AuAlS2 (P42/m) was studied in mTASK, where its electron effective mass equals 0.58 m_e.
Within rVV10, Pb2GeBr6 (P-31m) is found to have an electron effective mass of 0.36 m_e.
Within HISS, F5K4Rb (#12) is found to have an electron effective mass of 0.54 m_e.
Within r2SCAN, Ag2O3 (#43) is found to have an electron effective mass of 0.87 m_e.
Within PBEsol, Ag2S4SiZn (#42) is found to have an electron effective mass of 0.19 m_e.
Within r2SCAN, CdHg3Mg2O6 (#1) (remark: doubtful: the gap is so narrow that the bands may be inverted) is found to have an electron effective mass of 0.11 m_e.
PtS4Se2Sn2 (#8) was studied in rev-vdW-DF2 (remark: doubtful), where its electron effective mass equals 0.66 m_e.
Within r2SCAN, CdHgMgS4Zn (#5) is found to have an electron effective mass of 0.18 m_e.
Ba2Sr2Se3Te (Pmmm) was studied in r2SCAN (remark: doubtful), where its electron effective mass equals 0.40 m_e.
RbAlS2 (Ama2) was studied in N12, where its electron effective mass equals 0.39 m_e.
Within r2SCAN+D3(BJ), AsSe2 (#12) (remark: doubtful) is found to have an electron effective mass of 0.31 m_e.
Within mBJ, BaTiAsPO8 (P3) (remark: doubtful) is found to have an electron effective mass of 5.74 m_e.
A freestanding sheet of PS4Sc (#2) (1 layer thick) was studied in rVV10, where its electron effective mass equals 1.16 m_e.
Mg4SeTe7Zn4 (#25) was studied in optPBE-vdW, where its electron effective mass equals 0.14 m_e.
AuInTe2 (#121) was studied in HSEsol, where its electron effective mass equals 0.26 m_e.
Pb2Sn2MgCdSe6 (C2) was studied in r2SCAN, where its electron effective mass equals 0.27 m_e.
Ba2SeSr2Te3 (#65) was studied in r2SCAN (remark: doubtful), where its electron effective mass equals 0.38 m_e.
Ge4SSeSn4Te6 (#2) was studied in r2SCAN (remark: doubtful: the gap is so narrow that the bands may be inverted), where its electron effective mass equals 0.12 m_e.
Within PBEsol, Al2PSb (#43) (remark: doubtful) is found to have an electron effective mass of 0.32 m_e.
Within PBEsol, Cu3FrNa2P2 (#166) is found to have an electron effective mass of 0.12 m_e.
HgMg2Te4Zn (#6) was studied in AM05, where its electron effective mass equals 0.11 m_e.
Within vdW-DF, K2O8PbW2 (#166) (remark: doubtful) is found to have an electron effective mass of 2.15 m_e.
Within r2SCAN, Br4ClInK4 (#87) is found to have an electron effective mass of 0.71 m_e.
Within mTASK, BaRa3Te4 (#221) is found to have an electron effective mass of 0.41 m_e.